First-principles data

When a neutral N vacancy (next to 4 In and 2 Sc) in ScInN2 in P4/mmm (32-atom cell, from the pure elements) is calculated with DFT (LDA) (remark: doubtful: it includes the strain energy of another functional's geometry), the defect formation energy is 2.13 eV.

We ran PET-OMat-S (machine-learned potential) on a neutral Y-on-Ru antisite in YRu2Si2 in I4/mmm (25-atom cell, from the pure elements) and found that its defect formation energy is 3.08 eV.

When a neutral Si vacancy in chalcopyrite MgSiN2 (32 atoms per supercell, pure elements as reference) is calculated with DFT-r2SCAN, the defect formation energy is 11.18 eV.

When a neutral Te vacancy (next to 3 Mo) in hexagonal ordered W0.5Mo0.5Te2 in P-6m2 (24 atoms per supercell, pure elements as reference) is calculated with rev-vdW-DF2, the defect formation energy is 2.89 eV.

We ran vdW-DF-C09 on a neutral Si interstitial in SnSi2Ge3 in I-4m2 (54-atom cell, from the pure elements) (remark: doubtful: it includes the strain energy of another functional's geometry) and found that its defect formation energy is 3.12 eV.

When a neutral Si antisite on the C site in trigonal Si2CGe in P3m1 (36 atoms per supercell, pure elements as reference) is calculated with DFT-PBEsol, the defect formation energy is -0.62 eV.

We ran DFT-PBEsol on the neutral Zn self-interstitial in rhombohedral ordered Mg0.25Zn0.75O in R3m (32 atoms per supercell, pure elements as reference) (remark: doubtful: it includes the strain energy of another functional's geometry) and found that its defect formation energy is 3.12 eV.

We ran DFT-PBEsol on a neutral Cu antisite on the Ga site in hexagonal InCuGa2O4 in P-6m2 (32 atoms per supercell, pure elements as reference) and found that its defect formation energy is 3.61 eV.

When a neutral Cu interstitial in zinc-blende AlAs in F-43m (54-atom cell, As-rich) is calculated with DFT-r2SCAN (remark: doubtful: it includes the strain energy of another functional's geometry), the defect formation energy is 2.06 eV.

When a neutral O vacancy in cuprite (Cu2O) (48-atom simulation cell, O-rich chemical potentials) is calculated with PBE+D3 (remark: doubtful: it includes the strain energy of another functional's geometry), the defect formation energy is 2.23 eV.

When a neutral O vacancy (4-fold site) in alpha-LiBO2 (32 atoms per supercell, pure elements as reference) is calculated with DFT-PBE (remark: doubtful: it includes the strain energy of another functional's geometry), the defect formation energy is 6.45 eV.

When a neutral Al interstitial in GaAlN2 in P3m1 (under +1.6% of biaxial strain in the (0001) plane, 32-atom cell, from the pure elements) is calculated with DFT-PBE (remark: doubtful: it includes the strain energy of another functional's geometry), the defect formation energy is 9.04 eV.

We ran DFT-PBEsol on a neutral Y antisite on the In site in rhombohedral YInGa2O6 in R3 (40 atoms per supercell, pure elements as reference) (remark: doubtful: it includes the strain energy of another functional's geometry) and found that its defect formation energy is -4.61 eV.

We ran DFT-PBEsol on a neutral Ge interstitial in Sn3CGe2 in P3m1 (24-atom cell, from the pure elements) and found that its defect formation energy is 1.28 eV.

When a neutral N vacancy (site 8 of 8) in monoclinic ordered Sn0.5Ge1.5SiN4 in Pm (28 atoms per supercell, pure elements as reference) is calculated with DFT-PBE, the defect formation energy is 1.61 eV.

When a neutral Se vacancy (site 3 of 4) in monoclinic WSSe in Pm (24 atoms per supercell, pure elements as reference) is calculated with r²SCAN+D3(BJ), the defect formation energy is 3.15 eV.

We ran DFT-PBEsol on a neutral Ge antisite on the Si site (site 1 of 2) in monoclinic GeSi2N4 in P2_1/m (28 atoms per supercell, pure elements as reference) (remark: doubtful: it includes the strain energy of another functional's geometry) and found that its defect formation energy is 2.46 eV.

When a neutral F vacancy in B1 RbF (32-atom simulation cell, Rb-rich chemical potentials) is calculated with PET-OMat-S (machine-learned potential), the defect formation energy is 0.48 eV.

When a neutral Al vacancy (site 1 of 4) in monoclinic ordered In0.5Al0.5As0.25Sb0.75 in Pm (32 atoms per supercell, pure elements as reference) is calculated with DFT-PBEsol (remark: doubtful: it includes the strain energy of another functional's geometry), the defect formation energy is 1.82 eV.

When a neutral S antisite on the Se site (site 3 of 3) in trigonal ordered InSe0.75S0.25 in P3m1 (32 atoms per supercell, pure elements as reference) is calculated with DFT (LDA) (remark: doubtful: it includes the strain energy of another functional's geometry), the defect formation energy is -0.24 eV.

When a neutral Ga vacancy in rhombohedral ordered Ga0.5Al0.5P in R3m (28 atoms per supercell, pure elements as reference) is calculated with DFT-r2SCAN (remark: doubtful: it includes the strain energy of another functional's geometry), the defect formation energy is 3.35 eV.

We ran DFT (LDA) on a neutral Sn vacancy in NiAs-type SnCu (32-atom simulation cell, Cu-rich chemical potentials) and found that its defect formation energy is 1.80 eV.

When a neutral Ag-on-In antisite in chalcopyrite AgInSe2 in I-42d (32-atom cell, from the pure elements) is calculated with DFT-PBE (remark: doubtful: it includes the strain energy of another functional's geometry), the defect formation energy is 1.95 eV.

We ran DFT (LDA) on a neutral W vacancy (next to 6 S) in trigonal ordered W0.5Mo0.5SeS in P3m1 (36 atoms per supercell, pure elements as reference) (remark: doubtful: it includes the strain energy of another functional's geometry) and found that its defect formation energy is 5.81 eV.

In experiments on Te (P3121), the vacancy formation energy is 0.8 eV (single crystal, approximate, from quenched-in acceptor concentration attributed to vacancies, quenching). We ran DFT-PBEsol on a neutral Te vacancy in trigonal Te in P3221 (27-atom cell, from the pure elements) (remark: doubtful) and found that its defect formation energy is 1.17 eV.

We ran DFT (LDA) on a neutral Al-on-Ga antisite in GaAlB4N6 in P3m1 (48-atom cell, from the pure elements) (remark: doubtful: it includes the strain energy of another functional's geometry) and found that its defect formation energy is -2.05 eV.

We ran DFT-r2SCAN on a neutral N vacancy (site 2 of 4) in trigonal TiMoN2 in P3m1 (32 atoms per supercell, pure elements as reference) (remark: doubtful: it includes the strain energy of another functional's geometry) and found that its defect formation energy is 3.21 eV.

We ran MACE-MPA-0+D3(BJ) (machine-learned potential) on a neutral Se vacancy (6-fold site) in laitakarite (Bi4Se3) in R-3m (28-atom simulation cell, Se-rich chemical potentials) and found that its defect formation energy is 2.18 eV.

We ran SevenNet-0+D3(BJ) (machine-learned potential) on a neutral O vacancy in α-cristobalite SiO2 in P4_12_12 (24-atom simulation cell, Si-rich chemical potentials) and found that its defect formation energy is 1.10 eV.

When a neutral P vacancy (7-fold site) in monoclinic Mn3P2 in C2/m (30-atom simulation cell, P-rich chemical potentials) is calculated with PET-OMat-S (machine-learned potential), the defect formation energy is 2.40 eV.

When a neutral Li vacancy in cubic ordered Na0.75Li0.25I in P-43m (32 atoms per supercell, pure elements as reference) is calculated with PET-OMat-S (machine-learned potential), the defect formation energy is 2.98 eV.

We ran DFT-PBE on a neutral Si vacancy (site 1 of 2) in HfZrSi2O8 in I-4 (24-atom cell, from the pure elements) and found that its defect formation energy is 13.25 eV.